DFT results

* K₂La₂AlNb₂O₁₀ (space group I4/mmm, tetragonal): r2SCAN E_form -3.12 eV per atom
* HgGeSe (space group P21/m): r2SCAN+rVV10 E_form -0.10 eV per atom
* Ti2CH (space group R-3m): r2SCAN E_form -0.77 eV per atom
* Mg₃Al₂Ge₃P₈ (space group P4̄, tetragonal): r2SCAN E_form -0.47 eV per atom
* NaPO₃ (sodium metaphosphate) (space group P1̄, triclinic): r2SCAN E_form -2.41 eV per atom; vs lab value: NaPO3 (phase not stated): formation enthalpy -288.6 kcal/mol (298 K)
* KCuNi₂O₆ (space group Cmcm, orthorhombic): r2SCAN E_form -1.07 eV per atom
* NaCa₃GaSb₂Te₂ (space group P2₁/c, monoclinic): r2SCAN E_form -1.21 eV per atom
* La₃InN₂ (space group P6₃/mmc, hexagonal): r2SCAN E_form -1.17 eV per atom
* FeCo₄₇Si₂₃B (space group Pm, monoclinic): r2SCAN E_form -0.30 eV per atom
* Hf₂Pb₂B (space group R3̄m, rhombohedral): r2SCAN E_form -0.34 eV per atom
* BTe (space group P6₃/mmc, hexagonal): r2SCAN+rVV10 E_form 0.16 eV per atom
* Mg3Ni20B6 (space group Fm-3m): r2SCAN E_form -0.29 eV per atom